fluorinated (001)-oriented m-HfO2 slab with 7.6 bridge-bonded F atoms per nm², surface Hf atom (bonded to 4 O and 2 F, and to N of the adsorbate; 1.0 Å below the adsorbate-free surface's top heavy atom) beside intact adsorbed N2H4, at a coverage of 0.95/nm² by r2SCAN ΔSCF on r2SCAN+rVV10 geometries (remark: its lab check passed, but had no case like this; one of several forms of this termination; the surface is metastable, as it has a lower form; its calibration, in a metal, may not carry over; less sure for a transition metal in a compound) → Hf 4f7/2 core-level binding energy (CLBE, from the surface's pre-adsorption vacuum level, aligned to one measured peak) 22.68 eV